2H-MoTe2 (P63/mmc) with 6.25% of the Te atoms replaced by F (1.6×10²¹ cm⁻³), bulk layered material, dopants in the neutral charge state, periodically repeated, pristine-host r2SCAN+rVV10 cell, 3m point symmetry at the dopant site, without SOC | HSE06 on r2SCAN+rVV10 geometries (remark: not checked against measurements; another form is close in energy, and other methods may prefer it) | calculated doping-induced change in the separation of the host-like conduction and valence band edges: 0.372 eV
B-site-doped BAs (F-43m) with 5.7×10²⁰ Mg atoms per cm³ (1.56% of that sublattice), periodically repeated neutral dopants, lattice constants fixed at the undoped r2SCAN values, no SOC | LAK on r2SCAN geometries (remark: the same calculation in HSE06 missed its lab check) | calculated doping-induced change in the separation of the host-like conduction and valence band edges: -0.164 eV
Zn-substituted AlAs (F-43m, Al-site dopant fraction 6.25%, dopant concentration 1.4×10²¹ cm⁻³), periodically repeated neutral dopants, lattice constants fixed at the undoped r2SCAN values, no SOC | TASK on r2SCAN geometries (remark: the same calculation in HSE06 missed its lab check) | calculated doping-induced change in the separation of the host-like conduction and valence band edges: -0.060 eV
C-substituted AlP (F-43m, P-site dopant fraction 6.25%, dopant concentration 1.5×10²¹ cm⁻³), periodically repeated neutral dopants, lattice constants fixed at the undoped r2SCAN values, no SOC | DFT-r2SCAN (remark: the same calculation in HSE06 missed its lab check) | calculated doping-induced change in the separation of the host-like conduction and valence band edges: -0.025 eV
MgZnO2 (Pmc2₁) with 1.56% H on the O site, 6.6×10²⁰ H atoms/cm³, ordered alloy, periodic array of neutral dopants, site beside 2 Mg and 2 Zn, at the undoped r2SCAN lattice, site symmetry m, no spin-orbit coupling | DFT-r2SCAN (remark: the same calculation in HSE06 missed its lab check; another form is close in energy, and other methods may prefer it) | calculated doping-induced change in the separation of the host-like conduction and valence band edges: 0.098 eV
AlAs (F-43m) with Be on 3.12% of the Al sites (6.8×10²⁰ cm⁻³), periodic array of neutral dopants, at the undoped r2SCAN lattice, no spin-orbit coupling | LAK on r2SCAN geometries (remark: the same calculation in HSE06 missed its lab check) | calculated doping-induced change in the separation of the host-like conduction and valence band edges: -0.022 eV
Si_P-doped InAlP2 (P-4m2) at 6.25% site fraction, 1.4×10²¹ Si/cm³, ordered alloy, periodically repeated neutral dopants, lattice constants fixed at the undoped r2SCAN values, no SOC | TASK on r2SCAN geometries (remark: the same calculation in HSE06 missed its lab check; the band edge that is followed isn't the host's outermost in this method) | calculated doping-induced change in the separation of the host-like conduction and valence band edges: -0.270 eV
bulk GaN (P63mc) in which aluminum occupies 2.78% of the gallium positions (impurity density 1.2×10²¹ cm⁻³), periodically repeated neutral dopants, lattice constants fixed at the undoped r2SCAN values, no SOC | LAK on r2SCAN geometries (remark: the same calculation in HSE06 missed its lab check) | calculated doping-induced change in the separation of the host-like conduction and valence band edges: 0.046 eV
anatase-phase TiO2 (space group I41/amd) with 6.25% of the Ti atoms replaced by Si (1.8×10²¹ cm⁻³), periodically repeated neutral dopants, lattice constants fixed at the undoped r2SCAN values, no SOC | TASK on r2SCAN geometries (remark: the same calculation in HSE06 missed its lab check; other states lie between the host-like edges) | calculated doping-induced change in the separation of the host-like conduction and valence band edges: 0.008 eV
2H-WSe2 (P63/mmc) with P on 2.08% of the Se sites (6.7×10²⁰ cm⁻³), bulk layered crystal, periodic array of neutral dopants, at the undoped r2SCAN+rVV10 lattice, no spin-orbit coupling | r2SCAN on r2SCAN+rVV10 geometries (remark: the same calculation in HSE06 missed its lab check) | calculated doping-induced change in the separation of the host-like conduction and valence band edges: -0.084 eV
Al-doped wurtzite CdSe (P6₃mc) with Al on 2.78% of the Cd sites (4.9×10²⁰ cm⁻³), ordered neutral dopants, r2SCAN+rVV10 lattice parameters of the pristine host, spin-orbit coupling neglected | LAK on r2SCAN geometries (remark: the same calculation in HSE06 missed its lab check) | calculated doping-induced change in the separation of the host-like conduction and valence band edges: -0.024 eV
Ga-doped MgZnO2 (Pmc2₁), 6.25% Ga_Mg, 1.3×10²¹ cm⁻³, ordered alloy, periodically repeated neutral dopants, lattice constants fixed at the undoped r2SCAN values, no SOC | DFT-r2SCAN (remark: the same calculation in HSE06 missed its lab check) | calculated doping-induced change in the separation of the host-like conduction and valence band edges: -0.131 eV